Computed values

Calculations on LaIr₂Ga₂ (space group P4/nmm) with r2SCAN yield a second-order elastic constant C33 of 206.6 GPa, a second-order elastic constant C44 of 39.38 GPa, a Poisson's ratio (Voigt–Reuss–Hill average) of 0.366, a longitudinal sound speed in the polycrystalline material of 4.164 km s⁻¹, a shear sound speed (polycrystalline) of 1.915 km s⁻¹ and a Debye temperature from elastic constants of 241.0 K. With ωB97X, we obtain for Cd₅ZnSe₅Te (space group P3) a computed lowest direct band-gap energy E_dir of 5.617 eV. With EAM (force field), we obtain for μ-Ta₆Ni₇ (remark: without LO-TO splitting) a highest optical phonon frequency at Γ of 360 1/cm. With LDA, we obtain for KBaP (space group F4̄3m) a wavenumber of the lowest-lying optical phonon at the Brillouin zone centre (negative if imaginary) of 122.1 1/cm.